TaRhNiZn (space group #119), Nb_{Ta} center, 1 out of 8 / SOGGA (remark: doubtful: it includes the strain energy of another functional's geometry) / substitution energy 0.13 eV
Pb6SSe2Te3 (space group #156), I_{Se} center (site 2 of 2), 1 out of 8 / SOGGA (remark: doubtful: it includes the strain energy of another functional's geometry) / substitution energy 0.15 eV
Sr4In2N (space group I41/amd), P substituting for N, 1 in 4 / r²SCAN+D3(BJ)-ATM (remark: doubtful: it includes the strain energy of another functional's geometry) / substitution energy 0.36 eV
Pd2Au5Zn (space group Pbam), Ni substituting for Au (site 3 of 3), 1 in 20 / r²SCAN+rVV10 (remark: doubtful: it includes the strain energy of another functional's geometry) / substitution energy 0.57 eV
MgAs2 (space group #98), Be_{Mg} center, 1 out of 16 / mBEEF (remark: doubtful: it includes the strain energy of another functional's geometry) / substitution energy 1.37 eV
Nb3Rh (space group Pm-3n), Pd substituting for Nb, 1 in 24 / HSE06 / substitution energy 0.29 eV
In7N3P3As (space group #8), C_{P} center (site 1 of 3), 1 out of 6 / PBEsol (remark: doubtful: it relaxed to a cell whose proportions differ from the given one's by over 8%) / substitution energy 2.84 eV
CaRh2GaSi (space group #129), Zn_{Ga} center, 1 out of 6 / r2SCAN / substitution energy 0.46 eV
H2MnP2O7 (space group C2/c), Ge substituting for P, 1 in 8 / HSE06 (remark: doubtful: it includes the strain energy of another functional's geometry) / substitution energy 3.42 eV
n = 2 Ruddlesden–Popper Sr3Ti2O7, K_{Sr} center (12-fold site), 1 out of 6 / PBEsol / substitution energy 4.58 eV
Ag4CuIn (space group P4/mmm), Pd substituting for Ag (13-fold site), 1 in 16 / HSE06 / substitution energy -0.56 eV
ScAl2B3N6 (space group Cm), Zn substituting for Al (site 2 of 2), 1 in 6 / HSE06 / substitution energy 4.30 eV
MnPdNiAu (space group #119), Zn_{Ni} center, 1 out of 8 / r2SCAN (remark: doubtful) / substitution energy -1.15 eV
V-phase Sc2AlSi2, Tl_{Al} center, 1 out of 6 / MS-B86bl (remark: doubtful: it includes the strain energy of another functional's geometry) / substitution energy 1.27 eV
Sc4SiS3 (space group #139), P_{S} center (site 1 of 2), 1 out of 12 / HSE06 / substitution energy 0.62 eV
CoNiSi4 (space group Pmmn), Cu substituting for Co, 1 in 4 / r2SCAN (remark: doubtful) / substitution energy 2.13 eV
Ba2LaAg5S6 (space group C2/m), O substituting for S (next to 5 Ag), 1 in 12 / r2SCAN / substitution energy 0.13 eV
Fr2PtCl6 (space group #225), I_{Cl} center, 1 out of 24 / PET-MAD-S 1.6 (machine-learned potential) / substitution energy 0.73 eV
HfTi2GeO8 (space group Pmm2), F substituting for O (site 6 of 8), 1 in 32 / SevenNet-0 (machine-learned potential) / substitution energy -0.87 eV
Sn2Ge9Si (space group #8), Pb_{Sn} center (next to 4 Ge), 1 out of 4 / SevenNet-l3i5 (machine-learned potential) / substitution energy 0.63 eV
LaYAuSi3 (space group Fmmm), Cd substituting for Au, 1 in 4 / r²SCAN+SOC (remark: doubtful: it includes the strain energy of another functional's geometry) / substitution energy 1.87 eV
In7Te10 (space group R32), Ni substituting for In (site 1 of 3), 1 in 14 / PBEsol (remark: doubtful) / substitution energy 1.46 eV
Co3Ni5 (space group #65), Al_{Ni} center (site 3 of 3), 1 out of 20 / r2SCAN (remark: doubtful: it includes the strain energy of another functional's geometry) / substitution energy -0.84 eV
Sc4Ru3Pd (space group #123), Pt_{Pd} center, 1 out of 4 / r2SCAN / substitution energy -0.85 eV